Within SevenNet-l3i5 (machine-learned potential), GdHgGa in P63/mmc, No. 194 (remark: without LO-TO splitting) is found to have a top optical phonon of 168 cm⁻¹.